DFT results

Calculations on a neutral Ge-on-Sn antisite (site 2 of 3) in Sn3Ge2 [I-4m2] (30-atom cell, Sn-rich) with r2SCAN+D3(BJ) (remark: doubtful: it includes the strain energy of another functional's geometry) yield a defect formation enthalpy ΔH$_{f}$ of 0.0 eV. With r2SCAN, we obtain for C substituting for N (C$_{\mathrm{N}}$) in pyrite-type GeN$_{2}$ (1/16 substitution) an energy of substitution of 1.6 eV. With MACE-MPA-0 (machine-learned potential), we obtain for Nb2CrRu [P4/mmm] an elastic constant C$_{44}$ of 51.89 GPa, a Poisson's ratio (Voigt–Reuss–Hill average) of 0.365, a v$_{L}$ (polycrystal) of 6.153 km/s, a speed of sound (shear waves, polycrystal) of 2.836 km/s and a θ$_{D}$ from elastic constants of 382.1 K. With PBEsol, we obtain for Mn$_{4}$Co$_{8}$Sn$_{3}$Pb [Pm$\bar{3}$m] an E$_{f}$ of 0.0 eV per atom.